When VW2C2N (space group No. 38) is calculated with r²SCAN (remark: doubtful), the phonon-limited resistivity at 300 K is 20 μΩ cm.